DFT results

GGA-PBEsol predicts that AlVTi2C2 (P3m1) (remark: without LO-TO splitting) has a highest-frequency Γ mode without LO–TO splitting of 699 1/cm.
r²SCAN gives WNb (Fd-3m) (-3% uniaxial strain along [001], other dimensions held) (remark: without LO-TO splitting) a highest-frequency Γ mode without LO–TO splitting of 265 1/cm.
GGA-PBEsol gives Al4YLi (P-3m1) (remark: without LO-TO splitting) a highest-frequency Γ mode without LO–TO splitting of 399 1/cm.
GGA-PBEsol gives CoRhMo2 (Pmmm) (+1.2% uniaxial strain along [001]) (remark: without LO-TO splitting) a highest-frequency Γ mode without LO–TO splitting of 231 1/cm.